Calculated properties

formula	symmetry	case	method	remark	result	expt.
trigonal N2Na2Ti	P-3m1	with the lattice vectors of Cu2TiN2	DFT (r2SCAN)	doubtful: the result may have an error that comes from the set-up or the analysis	polycrystalline shear modulus in the Voigt-Reuss-Hill approximation 54.10 GPa; Young's modulus (Voigt–Reuss–Hill average) 139.0 GPa; c11 400.8 GPa; c12 169.5 GPa; c13 104.0 GPa; c33 54.40 GPa	-
cubic perovskite BiFeO3	-	-	hybrid DFT (HSE06)	not the ground state	total magnetic moment per atom 0.00 μ_B/atom	BiFeO3 (perovskite): saturation moment per atom 0.01 μB (in a saturating field, 5 K, weak ferromagnetism of canted antiferromagnet, epitaxial film, SQUID magnetometry)
orthorhombic Ba4NiO8Ta	Cmmm	-	B3PW91	-	theoretical E_g 2.12 eV	-
NbMo2SiC4	P3m1	P3m1 order with 30% unlike pairs	PET-OMat-S (machine-learned potential)	-	Debye temperature (elastic) 406.8 K	-
SrCd2H6	C2/m	-	hybrid DFT (HSE06)	-	formation enthalpy -0.01 eV/atom	-
tetragonal MnS (manganese(II) sulfide)	P42/mnm	at p = 10 GPa	r²SCANh	-	total magnetic moment per atom 0.00 μ_B/atom	-
NaLaTl2I6	R3	-	PET-OMat-S (machine-learned potential)	-	c44 5.05 GPa; ν (Hill average) 0.339; v_L (polycrystal) 1.887 km s⁻¹; polycrystalline transverse sound velocity 0.930 km s⁻¹; Debye temperature (elastic) 86.03 K	-
rhombohedral CdLaPS	R-3m	+5.4% [0001]/[1-100] shear strain	SOGGA	-	m_h* (harmonic average over directions) 0.561 m₀; strain energy 6.979 meV per atom; τ_shear 1.757 GPa	-
tetragonal BaHfO6Pb2	P4mm	-	hybrid DFT (HSE06)	-	volume per atom 14.8 Å³ per atom	-
trigonal C2Hf3NbSi2	P-3m1	P-3m1 chemical order, 17% hetero-pairs	DFT (r2SCAN)	-	density ρ 9.819 g cm⁻³; average nearest-neighbor distance ⟨d_NN⟩ 2.376 Å; lattice parameter a 3.235 Å; lattice parameter c 26.45 Å	-
monoclinic In2MnS2Se2	C2	uud spin arrangement	hybrid DFT (HSE06)	-	theoretical E_g 2.04 eV	-
TiSnTaSe6	P3m1	-	HSE06+D3(BJ)	-	formation enthalpy -0.83 eV/atom	-
monoclinic CuMnNaSe2	Cm	-	hybrid DFT (HSE06)	-	theoretical E_g 1.77 eV	-
orthorhombic Nb2O8VW	Cmmm	-	DFT (PBEsol)	not the ground state; doubtful	volume per atom 11.1 Å³ per atom	-
ordered SnSe0.5Te0.5	-	two-dimensional structure, biaxially strained in plane by -1%	HSE12s	-	CBM depth below vacuum 3.30 eV	-
VTe2	R3m	-	r²SCAN+D3(BJ)	-	theoretical E_g 0.00 eV	-
orthorhombic AgCu4NiSn2	Pmm2	-3% uniaxial deformation along [010]	DFT (PBEsol)	-	theoretical E_g 0.00 eV	-
Mo2Se3Te	P-6m2	-	r²SCAN+D3(BJ)	-	m_h* (harmonic average over directions) 0.860 m₀	-
orthorhombic CoRu2W	Pmm2	-	DFT (r2SCAN)	-	density ρ 13.99 g cm⁻³; average nearest-neighbor distance ⟨d_NN⟩ 2.614 Å; lattice parameter a 3.761 Å; lattice parameter b 3.762 Å; lattice parameter c 7.465 Å; mean distance between the tungsten site and the 12 closest atoms 2.653 Å	-
Föppl-structure lithium peroxide	-	+1.5% uniaxial deformation along [1-100]	hybrid DFT (HSE06)	-	average transverse strain -0.285 %	-
orthorhombic Ga5Mn3	Pmmm	-	SevenNet-l3i5 (machine-learned potential)	-	formation enthalpy -0.07 eV/atom	-
orthorhombic ordered Ga0.625Al0.375Sb	Amm2	-	DFT (r2SCAN)	-	m_h* (harmonic average over directions) 0.115 m₀	-
tetragonal CoGaSc2	P4/mmm	-	DFT (PBEsol)	-	bulk modulus K 101 GPa	-
rhombohedral Co3Fe3Mn2	R-3m	-	vdW-DF2	-	total magnetic moment per atom 0.39 μ_B/atom	-